First-principles data

Zn3Ru (I4/mmm, No. 139) by r2SCAN meta-GGA -> bulk modulus 152 GPa
TaCo2SbO6 (P-3, No. 147) by r2SCAN+U+rVV10 -> bulk modulus 59 GPa
Zn8I2O15 (P-31m) by r2SCAN meta-GGA -> bulk modulus 149 GPa
BeAg2SiTe4 (I-4, No. 82) by r2SCAN+rVV10 -> bulk modulus 53 GPa
Al2CrC2 (C2, No. 5) by r2SCAN meta-GGA -> bulk modulus 156 GPa
Ir4Re (I4/m, No. 87) by r2SCAN meta-GGA -> bulk modulus 380 GPa
WMn2Si (Fm-3m, No. 225) by r2SCAN+rVV10 -> bulk modulus 306 GPa
MgSc8SiS10 (P-1) by r2SCAN meta-GGA -> bulk modulus 76 GPa
AgIn3As2Te2 (P-4m2) by r2SCAN+rVV10 -> bulk modulus 52 GPa
GaInO3 II by r2SCAN meta-GGA -> bulk modulus 198 GPa
Rh2AgSn (Fm-3m) by r2SCAN meta-GGA -> bulk modulus 183 GPa
VCrS3 (P21/m, No. 11) by r2SCAN meta-GGA -> bulk modulus 71 GPa
TiZrMg2N4 (P2/m, No. 10) by r2SCAN+rVV10 -> bulk modulus 205 GPa
AlZn2CuZr2 (C2/m, No. 12) by DFT (PBEsol) -> bulk modulus 124 GPa
TaTl3O4 (Imm2, No. 44) by r2SCAN meta-GGA -> bulk modulus 23 GPa
WTi7C8 (P4332, No. 212) by r2SCAN meta-GGA -> bulk modulus 281 GPa
V8Al6PdMgO32 (R3, No. 146) by r2SCAN+rVV10 -> bulk modulus 62 GPa
GaZrSc2 (P4/mmm, No. 123) by r2SCAN meta-GGA -> bulk modulus 74 GPa
VTiRbS4 (Cm, No. 8) by r2SCAN meta-GGA -> bulk modulus 39 GPa
MgTi2N3 (P-3m1) by r2SCAN meta-GGA -> bulk modulus 240 GPa
Bi4Si3S12 (I-43d, No. 220) by r2SCAN meta-GGA -> bulk modulus 23 GPa
Co4Si (P-1, No. 2) by r2SCAN meta-GGA -> bulk modulus 214 GPa
RuMg2Er2 (I4/mmm, No. 139) by r2SCAN meta-GGA -> bulk modulus 57 GPa
GaTaSb (P4/nmm, No. 129) by r2SCAN meta-GGA -> bulk modulus 134 GPa
Cu3SeBr2 (Imm2, No. 44) by r2SCAN meta-GGA -> bulk modulus 52 GPa
TiFe2Si (Fm-3m, No. 225) by r2SCAN meta-GGA -> bulk modulus 251 GPa
Lu2Ta2W3Re2 (I4/mmm) by r2SCAN+rVV10 -> bulk modulus 150 GPa
Cu4Te2SI (I-42m, No. 121) by r2SCAN meta-GGA -> bulk modulus 61 GPa
Li4GeTeSe3 (Pmn21) by r2SCAN+rVV10 -> bulk modulus 23 GPa
Na2ZnSiO4 (sodium zinc orthosilicate) (Pc, No. 7) by r2SCAN meta-GGA -> bulk modulus 85 GPa
Bi4Ti3O12 (bismuth titanate) (I-43d, No. 220) by r2SCAN meta-GGA -> bulk modulus 44 GPa
Mo7TaGe16 (I4/mmm, No. 139) by r2SCAN meta-GGA -> bulk modulus 175 GPa